With r²SCAN+rVV10, we obtain for CoCuNiS4Sn in P1, no. 1 a largest local moment of 2.12 Bohr magnetons and a μ_0M_s of 0.00 T.

Calculations on Ti3Nb2Mn5 in C2/m with r²SCAN (remark: the magnetic order is undecided) yield a largest local moment of 2.82 Bohr magnetons, a μ_0M_s of 0.29 T and a magnitude of the spin polarisation of the Fermi-level density of states of 1 %.

With r²SCAN, we obtain for YFe3Si2 in P6/mmm a largest local moment of 2.29 Bohr magnetons, a μ_0M_s of 0.00 T, a magnitude of the spin polarisation of the Fermi-level density of states of 0.00 % and an energetic preference for ferromagnetism over the lowest-lying alternative ordering of -90 meV per magnetic atom.

Calculations on BiGaMn2 in P4/nmm, no. 129 with r²SCAN yield a largest local moment of 3.70 Bohr magnetons, a μ_0M_s of 0.00 T, a magnitude of the spin polarisation of the Fermi-level density of states of 0.00 % and an energetic preference for ferromagnetism over the lowest-lying alternative ordering of -37 meV per magnetic atom.

Calculations on CrSi3 in C2/m, no. 12 with r²SCAN (remark: the magnetic order is undecided) yield a largest local moment of 0.56 Bohr magnetons, a μ_0M_s of 0.01 T, a magnitude of the spin polarisation of the Fermi-level density of states of 50 % and an energetic preference for ferromagnetism over the lowest-lying alternative ordering of 0.0 meV per magnetic atom.

Calculations on Ta2Te5 in P6_3/mmc, no. 194 with r²SCAN+rVV10 (remark: the magnetic order is undecided) yield a largest local moment of 0.28 Bohr magnetons, a μ_0M_s of 0.06 T, a magnitude of the spin polarisation of the Fermi-level density of states of 18 % and an energetic preference for ferromagnetism over the lowest-lying alternative ordering of 0.0 meV per magnetic atom.

Calculations on Ni2Pd11Sr5 in R-3m, no. 166 with r²SCAN (remark: the magnetic order is undecided) yield a largest local moment of 0.80 Bohr magnetons, a μ_0M_s of 0.07 T, a magnitude of the spin polarisation of the Fermi-level density of states of 41 % and an energetic preference for ferromagnetism over the lowest-lying alternative ordering of 0.0 meV per magnetic atom.

Calculations on Ba5Pa3Te12 in P-62m, no. 189 with r²SCAN+rVV10 (remark: the magnetic order is undecided) yield a largest local moment of 0.37 Bohr magnetons, a μ_0M_s of 0.01 T, a magnitude of the spin polarisation of the Fermi-level density of states of 100 % and an energetic preference for ferromagnetism over the lowest-lying alternative ordering of 0.0 meV per magnetic atom.

With r²SCAN+U, we obtain for BiFe2O6Sb in Cmc2_1, no. 36 a largest local moment of 3.77 Bohr magnetons and an energetic preference for ferromagnetism over the lowest-lying alternative ordering of -157 meV per magnetic atom.

Calculations on BaMnSbSe4 in C2/m, no. 12 with r²SCAN yield a largest local moment of 4.23 Bohr magnetons, a μ_0M_s of 0.00 T and an energetic preference for ferromagnetism over the lowest-lying alternative ordering of -18.8 meV per magnetic atom.

Calculations on Mo2CrB6 in R-3m with r²SCAN yield a largest local moment of 2.27 Bohr magnetons, a μ_0M_s of 0.00 T, a magnitude of the spin polarisation of the Fermi-level density of states of 0.00 % and an energetic preference for ferromagnetism over the lowest-lying alternative ordering of -29 meV per magnetic atom.

With r²SCAN, we obtain for AgFe2Pd in P4/mmm, no. 123 (remark: the magnetic order is undecided) a largest local moment of 3.16 Bohr magnetons, a μ_0M_s of 0.28 T, a magnitude of the spin polarisation of the Fermi-level density of states of 11 % and an energetic preference for ferromagnetism over the lowest-lying alternative ordering of -2 meV per magnetic atom.

With r²SCAN, we obtain for YFe10Ge2 in Immm a largest local moment of 2.91 Bohr magnetons, a μ_0M_s of 1.67 T, a magnitude of the spin polarisation of the Fermi-level density of states of 38 % and an energetic preference for ferromagnetism over the lowest-lying alternative ordering of 184 meV per magnetic atom.

With r²SCAN+U, we obtain for SrZnNiO3 in P21/m a largest local moment of 1.67 Bohr magnetons, a μ_0M_s of 0.00 T and an energetic preference for ferromagnetism over the lowest-lying alternative ordering of -87 meV per magnetic atom.

With r²SCAN+rVV10, we obtain for Nb5S8 in P312, no. 149 (remark: the magnetic order is undecided) a largest local moment of 1.07 Bohr magnetons, a μ_0M_s of 0.02 T, a magnitude of the spin polarisation of the Fermi-level density of states of 27 % and an energetic preference for ferromagnetism over the lowest-lying alternative ordering of -6 meV per magnetic atom.

With r²SCAN, we obtain for Al3Pt2V in P-3m1, no. 164 (remark: the magnetic order is undecided) a largest local moment of 2.14 Bohr magnetons, a μ_0M_s of 0.00 T, a magnitude of the spin polarisation of the Fermi-level density of states of 0.00 % and an energetic preference for ferromagnetism over the lowest-lying alternative ordering of -28 meV per magnetic atom.

With r²SCAN, we obtain for Mn5As4 in Cmc21 a largest local moment of 3.99 Bohr magnetons, a μ_0M_s of 0.28 T, a magnitude of the spin polarisation of the Fermi-level density of states of 4 % and an energetic preference for ferromagnetism over the lowest-lying alternative ordering of -107 meV per magnetic atom.

With r²SCAN, we obtain for FNb in P1, no. 1 a largest local moment of 0.07 Bohr magnetons, a μ_0M_s of 0.01 T, a magnitude of the spin polarisation of the Fermi-level density of states of 19 % and an energetic preference for ferromagnetism over the lowest-lying alternative ordering of 10 meV per magnetic atom.

Calculations on CrP4Sn3 in P2/c, no. 13 with r²SCAN+rVV10 yield a largest local moment of 2.60 Bohr magnetons, a μ_0M_s of 0.00 T, a magnitude of the spin polarisation of the Fermi-level density of states of 0.00 % and an energetic preference for ferromagnetism over the lowest-lying alternative ordering of -32 meV per magnetic atom.

With r²SCAN+rVV10, we obtain for MnSb2Se5 in P1, no. 1 (remark: the magnetic order is undecided) a largest local moment of 3.24 Bohr magnetons, a μ_0M_s of 0.17 T, a magnitude of the spin polarisation of the Fermi-level density of states of 95 % and an energetic preference for ferromagnetism over the lowest-lying alternative ordering of 0.0 meV per magnetic atom.

With r²SCAN+U, we obtain for FHMg2MnO19P4Sc2V3 in P1, no. 1 a largest local moment of 4.10 Bohr magnetons, a μ_0M_s of 0.00 T and an energetic preference for ferromagnetism over the lowest-lying alternative ordering of -45 meV per magnetic atom.

With r²SCAN, we obtain for AlFe4GeO8 in Cm, no. 8 a largest local moment of 3.65 Bohr magnetons, a μ_0M_s of 0.00 T and an energetic preference for ferromagnetism over the lowest-lying alternative ordering of -5 meV per magnetic atom.

With r²SCAN, we obtain for CuAl3O6 in Ia-3 a largest local moment of 1.01 Bohr magnetons, a μ_0M_s of 0.00 T and an energetic preference for ferromagnetism over the lowest-lying alternative ordering of -38 meV per magnetic atom.

Calculations on AsCuF7Sr in P2_1/m, no. 11 with r²SCAN yield a largest local moment of 0.77 Bohr magnetons, a μ_0M_s of 0.00 T and an energetic preference for ferromagnetism over the lowest-lying alternative ordering of -1 meV per magnetic atom.

With r²SCAN, we obtain for AgGe4Mn5 in P2_1/m, no. 11 a largest local moment of 3.73 Bohr magnetons, a μ_0M_s of 1.27 T, a magnitude of the spin polarisation of the Fermi-level density of states of 13 % and an energetic preference for ferromagnetism over the lowest-lying alternative ordering of 4 meV per magnetic atom.

Calculations on LaSc3InN5 in P1 with r²SCAN (remark: the magnetic order is undecided) yield a largest local moment of 0.09 Bohr magnetons, a μ_0M_s of 0.01 T and a magnitude of the spin polarisation of the Fermi-level density of states of 4 %.

Calculations on Cu5FeGa4Rh2O13 in P-6m2 with r²SCAN+U+rVV10 (remark: the magnetic order is undecided) yield a largest local moment of 3.53 Bohr magnetons and a μ_0M_s of 0.00 T.

Calculations on Fe2HfLa in P2/m, no. 10 with r²SCAN yield a largest local moment of 2.58 Bohr magnetons and a magnitude of the spin polarisation of the Fermi-level density of states of 4 %.

Calculations on thortveitite-type As2Cu2O7 with r²SCAN+U yield a largest local moment of 0.74 Bohr magnetons, a μ_0M_s of 0.00 T and an energetic preference for ferromagnetism over the lowest-lying alternative ordering of -13 meV per magnetic atom.

With HSE06, we obtain for Cu2FeO7Sc3 in R3m, no. 160 a largest local moment of 3.82 Bohr magnetons, a μ_0M_s of 0.00 T and an energetic preference for ferromagnetism over the lowest-lying alternative ordering of -231 meV per magnetic atom.

Calculations on AlGaMnTe4 in Pmn2_1, no. 31 with r²SCAN+rVV10 yield a largest local moment of 4.31 Bohr magnetons, a μ_0M_s of 0.00 T and an energetic preference for ferromagnetism over the lowest-lying alternative ordering of -77 meV per magnetic atom.

With r²SCAN, we obtain for Ca5P4V in P1, no. 1 a largest local moment of 2.04 Bohr magnetons, a μ_0M_s of 0.00 T and an energetic preference for ferromagnetism over the lowest-lying alternative ordering of -3 meV per magnetic atom.